Simulation summary

DFT-r2SCAN predicts that the (100) surface of TmTl [Pm-3m] (ending in half a plane of Tm over Tl) has a surface energy σ of 1.17 J/m^2.